Simulation summary

vdW-DF-cx run on NiRu(110) [P4/mmm, No. 123], 7.2 Å film finished: DOS near EF (about ±0.2 eV) = 1.738 states/eV per atom
optB88-vdW run on orthorhombic Ag3Sn(001), 5.3 Å film finished: DOS near EF (about ±0.2 eV) = 0.361 states/eV per atom
DFT-LDA run on TiGe2, thin film exposing the (001) face, about 11 Å thick finished: DOS near EF (about ±0.2 eV) = 0.727 states/eV per atom
DFT-LDA run on NbWS2Se2 [Pm, No. 6], isolated sheet, 2 layers finished: DOS near EF (about ±0.2 eV) = 0.433 states/eV per atom
GGA-PBE run on PdNiSi2(010) [Pmc21, No. 26], 5.8 Å film finished: DOS near EF (about ±0.2 eV) = 0.538 states/eV per atom
RPBE run on TiMoC [P3m1], (11-20) surface, 7.5 Å film finished: DOS near EF (about ±0.2 eV) = 0.775 states/eV per atom
r²SCAN run on NaAlSi(100) [P4/nmm, No. 129], 10.2 Å film finished: DOS near EF (about ±0.2 eV) = 0.126 states/eV per atom
GGA-PBE run on C54-TiSi2(100), 6.0 Å film finished: DOS near EF (about ±0.2 eV) = 0.708 states/eV per atom
r2SCAN+rVV10 run on MgPb [C2/m], (001) surface, 16.1 Å film finished: DOS near EF (about ±0.2 eV) = 0.366 states/eV per atom
r²SCAN run on HfTiGe2Si2(110) [F222, No. 22], 4.4 Å film finished: DOS near EF (about ±0.2 eV) = 0.531 states/eV per atom
r²SCAN run on ZrTiSi2 [Pmn21], (010) surface, 20.3 Å film finished: DOS near EF (about ±0.2 eV) = 0.436 states/eV per atom
GGA-PBE run on orthorhombic Mo2C(001), 10.4 Å film finished: DOS near EF (about ±0.2 eV) = 0.745 states/eV per atom